First-principles data

Crystal; Case; Method; Remark; Isotropic hf interaction constant a of ⁶⁹Ga [MHz]; ⁶⁹Ga anisotropic hyperfine parameter b (A∥ = a + 2b) [MHz]
gallium nitride; P–B defect pair (P_N–B_Ga), charge +1, spin 1/2, about Cs symmetry, nucleus: Ga with 3 N at 1.92 to 1.93 Å and 1 P at 2.26 Å, 2.26 Å from the atom with the most spin; DD-PBE0 on HSE06 geometries; "this charge is never the stable one; the isotropic part lacks core polarization"; -39.5; 3.26